Calculated properties

formula & space group & functional & result \\
\hline
KNa$_2$LaPd$_6$B$_2$ & P6/mmm, #191 & r2SCAN meta-GGA & ρ 6.57 g/cm3; crystal binding energy relative to isolated atoms 4.07 eV/atom; density of states at the Fermi level 0.365 per eV per atom \\
Mg$_3$N$_6$Te$_2$ & C2/m, #12 & r²SCAN+rVV10 & ρ 5.46 g/cm3; ΔE vs. competing phases 486 meV per atom; crystal binding energy relative to isolated atoms 3.62 eV/atom \\
ordered Cd$_{0.5}$Zn$_{0.5}$Se & P-4m2, #115 & r²SCAN+rVV10 & ρ 5.52 g/cm3; ΔE vs. competing phases 14 meV per atom; crystal binding energy relative to isolated atoms 2.87 eV/atom \\
Mg24CrV5O30 & P-1 & r²SCAN+U & ρ 3.99 g/cm3; ΔE vs. competing phases 31 meV per atom \\